First-principles data

transition-state theory on rev-vdW-DF2//r2SCAN+rVV10 gives the reaction Si-H* + SiH3Cl → Si-SiH3* + HCl on Si(110) slab with one H adsorbed on each Si atom of the top layer (surface cell area 1.25 nm², p = 10 Pa) (remark: this method missed its lab check on sticking probabilities; with estimated vibrations) a log10 of the rate constant of the reaction from the adsorbed state in s⁻¹ (250 °C) of -8.9. r2SCAN+rVV10 gives the hydroxyl-covered (111) facet of bixbyite-structured In$_{2}$O$_{3}$ carrying 3.4 bridged OH groups per square nanometer, after taking up 0.6 HF per square nanometer (surface area of 1.78 nm² per cell) a mean Bader charge (added H bonded to 1 O) of 0.60 e and a mean H-O bond length (added H bonded to 1 O) of 0.973 Å. DFT-r2SCAN gives a Ga atom (bonded to 4 O; 3.03 Å from the defect) at interstitial H (charge -1; as H on metal; nearest metals Zn at 1.8 Å, In at 1.9 Å, Zn at 2.8 Å, Ga at 3.0 Å and Zn at 3.2 Å) in amorphous In-Ga-Zn oxide (In:Ga:Zn = 1:2:1) (remark: such values missed their lab check; a learned potential made the glass; usually not the lowest form at this charge; includes a lasting rearrangement of the glass) a quadrupole coupling C_Q of ⁷¹Ga of 38.1 MHz and a field-gradient asymmetry η of 0.39. transition-state theory on RPBE//r2SCAN+rVV10 predicts that the reaction O-H* + O-Mg(C5H5)* → (O)2Mg* + CpH (later ligand exchange; following O-H* + MgCp2 → O-Mg(C5H5)* + CpH; the grafted Mg is bonded to one O and one OH of the surface) on amorphous SiO$_{2}$ surface bearing 4.1 OH groups per nm² (A = 1.45 nm² per surface cell) (remark: r2SCAN+rVV10 missed its lab check on barriers; one patch of a glass that a learned potential made; the products lie above the transition state) has a log10 of the rate constant of crossing the barrier in s⁻¹ (100 °C) of 5.8, a log10 of the rate constant of crossing the barrier in s⁻¹ (200 °C) of 7.3, a log10 of the rate constant of crossing the barrier in s⁻¹ (300 °C) of 8.2 and a log10 of the rate constant of crossing the barrier in s⁻¹ (400 °C) of 8.9. r2SCAN+rVV10 predicts that the reaction AsH3(g) → AsH2* + H* (dissociative adsorption; AsH2 goes to the In atom and H to the P atom) at two top atoms that surface each other across a trough (bare In and bare P) on clean InP(110) (1.47 nm² cell) (remark: this method missed its lab check on barriers) has an activation barrier (from the adsorbed state) of 0.29 eV, a transition-state energy (relative to the separated reactants) of -0.36 eV and a reverse barrier of 0.40 eV. r2SCAN on HSE06 geometries predicts that an oxygen divacancy (VO–VO) in m-zirconia (charge +1, spin 1/2, on the O site with 4 Zr at a mean 2.21 Å and the O site with 3 Zr at a mean 2.09 Å, about C1 symmetry, nucleus: Zr with 6 O at 2.03 to 2.26 Å, with the most spin) (remark: not checked against measurements) has a quadrupole coupling eQVzz/h of ⁹¹Zr of -55.4 MHz. ωB97X-D3(BJ) gives gaseous InCl(NH2)2⁻ (doublet, anion of: diamidochloroindium) a zero-point energy of 1.348 eV, a lowest harmonic wavenumber of 88 cm-1 and a highest harmonic wavenumber of 3591 cm-1. ωB97M-V//ωB97X-D3(BJ) predicts that gaseous SnMe2(CF3) (name: dimethyl(trifluoromethyl)tin) has a Sn 5p share of the orbital emptied by vertical ionization of 58 %, a Sn 5s share of the orbital emptied by vertical ionization of 15 %, a C 2p share of the orbital emptied by vertical ionization of 13 %, a H 1s share of the orbital emptied by vertical ionization of 5 % and a root-mean-square radius of the orbital emptied by vertical ionization of 1.9 Å.